First-principles data

* a-SiO2 surface at a coverage of 4.1 OH/nm², band of the O-H stretch of OH bonded to Si (2 modes per cell) at the reacting site before the step O-H* + Si(nPr)Cl3 → O-Si(nPr)Cl2* + HCl, simulation cell of 1.5 nm²: rev-vdW-DF2 (remark: such values missed their lab check in r2SCAN+rVV10; one small patch, and a learned potential made the glass) harmonic wavenumber (intensity-weighted mean) 3716 cm-1
* clean Si(100)-p(2×2) with buckled dimers, band of the antisymmetric C-H stretch of CH3 bonded to N (mixed with the antisymmetric C-H stretch of CH3 bonded to C; the higher in wavenumber of 2 such; 6 modes per cell) at the reacting site after the step Hf(NEtMe)4 → Hf(NEtMe)3* + NEtMe*, simulation cell of 1.2 nm²: r²SCAN+rVV10 (remark: the product may have lower forms) harmonic wavenumber (intensity-weighted mean) 3067 cm-1, anharmonic wavenumber (Morse estimate) 2936 cm-1, harmonic wavenumber with D in place of H 2268 cm-1
* hydroxylated monoclinic HfO2(001) (bridging OH density 7.6 nm⁻²), band of the O-H stretch of hydrogen-bonded OH bonded to two Hf (the higher in wavenumber of 2 such; one mode per cell) at the reacting site after the step O-H* + SiMe3(NMe2) → O-SiMe3* + HNMe2, simulation cell of 1.1 nm²: r²SCAN+rVV10 (remark: such values missed their lab check in r2SCAN+rVV10; the product may have lower forms) harmonic wavenumber 3340 cm-1, harmonic wavenumber with D in place of H 2433 cm-1